DFT results

Calculations on Ga at the Σ5 (210)[001] symmetric tilt grain boundary in bcc Mo (one solute atom per 0.89 nm²) with r2SCAN (remark: this method missed its lab check) yield a segregation energy from a substitutional site in bulk Mo (negative if bound) (most stable site) of -0.69 eV.